First-principles data

| formula | space group | case | functional | remark | result | experiment |
|---|---|---|---|---|---|---|
| ordered PtSe₀.₅S₀.₅Te | - | freestanding sheet | PBE | - | hole eff. mass (directional harmonic avg.) 1.244 m_0 | - |
| CuCrBr4 | P2/m | - | HSE06 | - | total magnetic moment per atom 0.50 Bohr magnetons per atom | - |
| NiFe(100) slab | No. 5 | slab thickness = 4.0 Å | PBEsol | - | average nearest-neighbor distance ⟨dNN⟩ 2.391 Å; vertical distance between the film's topmost and bottommost nuclei 2.196 Å; closest atom–atom distance 2.383 Å | - |
| digallium pentatelluride (Ga₂Te₅) | No. 87 | (100) face, slab thickness = 7.9 Å | r2SCAN | - | CBM depth below vacuum 4.08 eV | - |
| ordered Hf₀.₅Zr₀.₅Se₂(010) slab | No. 11 | slab thickness = 5.9 Å | r2SCAN | - | surface energy γ 0.93 J m⁻² | - |
| Cd3ZnS2Se2 | R3m | Cl substituting for S (next to 4 Cd), 12.5% Cl | PBEsol | - | a-axis lattice constant 4.156 Å; lattice parameter c 40.91 Å; average distance from the impurity site to the 4 nearest atoms 2.739 Å; per-atom volume change ΔV/V0 1.954 % | - |
| ordered WS₁.₅Te₀.₅ | No. 31 | freestanding sheet, 2-layer-thick film | PBE+D3(BJ) | - | cleaving energy 0.65 J m⁻² | - |
| Ge₂SbAlSe₅ | No. 156 | - | PET-OMat-S (machine-learned potential) | doubtful: it includes the strain energy of another functional's geometry | E_f -0.36 eV/atom | - |
| ZrSnS₂Se₂ | No. 6 | freestanding sheet, 1 ML | PBE+D3(BJ) | - | cleaving energy 0.36 J m⁻² | - |
| trigonal BaSi2 | P-3m1 | (11-20) surface, 10.2 Å film | PET-OMAD-S (machine-learned potential) | - | surface energy γ 0.53 J m⁻² | - |
| Al2AsSb | R3m | - | LDA | - | hole eff. mass (directional harmonic avg.) 0.199 m_0; shear modulus (VRH average) 34.68 GPa; Young's modulus E in the Hill approximation 88.17 GPa; stiffness matrix element C11 115.9 GPa; stiffness matrix element C12 40.23 GPa | - |
| ordered Mg₀.₂Cd₀.₈Se₀.₆Te₀.₄ | No. 8 | Ga(Cd) defect (site 4 of 4), 1/12 substitution | PBEsol | doubtful | ΔE_sub 0.76 eV | - |
| tungsten mononitride (WN) | No. 186 | - | PBE | - | density of states within about 0.4 eV of the Fermi energy 0.670 states/eV per atom | - |
| MgZn5S6 | P3m1 | - | r2SCAN | - | calculated largest spacing between adjacent energy levels near the Fermi level 2.685 eV; calculated electronic gap between occupied and empty levels 2.685 eV | - |
| L12 LiAu₃ | - | - | revPBE | doubtful | density of states within about 0.2 eV of the Fermi energy 0.249 states/eV per atom | - |
| PtIn₂(111) slab | No. 225 | slab thickness = 3.7 Å | PBEsol | - | WF 3.99 eV | - |
| Hf₃Ge₃N₄O₆ | No. 38 | - | PBEsol | doubtful | hole eff. mass (directional harmonic avg.) 0.829 m_0 | - |
| Cs₂FI(100) slab | No. 127 | slab thickness = 17.4 Å | vdW-DF-C09 | doubtful | calculated lowest direct bandgap 3.308 eV | - |
| lanthanum lutetium oxide (LaLuO₃) | No. 156 | (112̄0) face, slab thickness = 7.5 Å | PBE+D3(BJ) | doubtful: it includes the strain energy of another functional's geometry | surface energy γ 1.26 J m⁻² | - |
| B2 caesium hydride | - | V(H)⁰ defect, supercell of 32 atoms | PBE0@PBE | - | calculated largest spacing between adjacent energy levels near the Fermi level 2.271 eV; calculated electronic gap between occupied and empty levels 1.563 eV; total magnetic moment per cell 1 Bohr magnetons; largest single-site spin moment (m_max) 0.008 Bohr magnetons | CsH (Fm-3m): band gap = 4.4 eV (at zero pressure) |
| 3R-tungsten(IV) sulfide | - | freestanding sheet, 2-layer-thick film | vdW-DF-cx | - | cleaving energy 0.39 J m⁻² | - |
| Li₃Sc | No. 221 | - | r2SCAN | doubtful: the cell and its end members may not have kept one structure | ΔH_mix from the Fm3̄m end members Sc and Li 247.2 meV per atom | - |
| ordered Cd₀.₅Zn₀.₅Se₀.₅Te₀.₅ | No. 156 | As(Te) defect (site 3 of 3), 1/9 substitution | PBE | - | a-axis lattice constant 4.322 Å; lattice parameter c 21.67 Å; average distance from the impurity site to the 4 nearest atoms 2.483 Å; per-atom volume change ΔV/V0 -1.596 % | - |
| ordered In₀.₂₅Ga₀.₂₅Al₀.₅Sb | No. 121 | - | PBE | - | E_f -0.16 eV/atom | - |
| nickel trialuminide (NiAl₃) | No. 166 | Cd(Al) defect (3-fold site), 16.7% Cd-doped | PBE | - | a-axis lattice constant 2.892 Å; lattice parameter c 25.47 Å; average distance from the impurity site to the 3 nearest atoms 2.762 Å; per-atom volume change ΔV/V0 5.511 % | - |
| Hf₂ZrSe₆ | - | freestanding sheet | HSE06@PBE | - | ionization energy 5.87 eV | - |
| cubic CsPbBr3 | Pm-3m | - | optB88-vdW | - | calculated bandgap energy 1.70 eV | - |
| ordered Mg₁.₅Zn₀.₅In | No. 189 | Hᵢ⁰ defect, pure-element reservoirs, 36-atom supercell | PET-OMat-S (machine-learned potential) | - | E_f 0.28 eV | - |
| ordered Cd₀.₅Hg₀.₅Te(100) slab | No. 31 | slab thickness = 4.6 Å | PBEsol+D3 | - | surface energy γ 0.38 J m⁻² | - |
| ordered Ge₀.₅Si₀.₅O₂(001) slab | No. 113 | slab thickness = 5.6 Å | LDA | - | CBM depth below vacuum 5.43 eV | - |
| TiMnPd₂Sb₂ | No. 160 | Pd(Ti)⁰ defect, supercell of 24 atoms | LDA | - | mean radial shift ⟨Δr⟩ of the defect's first neighbours (negative if inward) 0.131 Å; maximum atomic displacement in the host lattice 0.137 Å | - |
| quartz-type germanium(IV) oxide(0001) slab | - | slab thickness = 7.7 Å | HSE06@PBE | - | CBM depth below vacuum 5.31 eV | - |